Calculated properties

self-trapped-hole peroxide state (q = +2) in low-density amorphous InGaZnO4 (ρ = 4.75 g/cm³), on atoms within a few Å of an O site at the top of the valence band, originally bonded to Zn at 1.92 Å, Zn at 1.94 Å, In at 2.12 Å by DD-PBE0 (remark: a learned potential made the glass; not checked against measurements, and a related check on crystals missed; one site in one model; includes a lasting rearrangement of the glass) => E_c − ε(2+/0) 2.37 eV, ε(2+/0) − E_v 1.72 eV